Calculated properties

| crystal | symmetry | case | method | remark | result |
|---|---|---|---|---|---|
| alpha-GaN | - | manganese–scandium defect pair (MnGa–ScGa), charge +1, spin 3/2, about Cs symmetry, nucleus: Mn with 4 N at 1.85 to 1.96 Å, part of the defect and with the most spin | HSE | not checked against measurements | e²Qq/h (⁵⁵Mn) -82.3 MHz; asymmetry of the EFG tensor 0.28 |
| cubic magnesium oxide (MgO) | Fm-3m | manganese atom occupying a magnesium lattice site (MnMg), charge 0, spin 5/2, about Oh symmetry, nucleus: Mn with 6 O at 2.16 Å, part of the defect and with the most spin | r2SCAN on HSE06 geometries | not checked against measurements | e²Qq/h (⁵⁵Mn) 0.00 MHz |
| 3C-SiC | F-43m | Mn on Si's site, 3C polytype, charge 0, spin 3/2, about Cs symmetry, nucleus: Mn with 4 C at 1.97 to 1.99 Å, part of the defect and with the most spin | DD-PBE0 on HSE06 geometries | not checked against measurements | e²Qq/h (⁵⁵Mn) -87.3 MHz |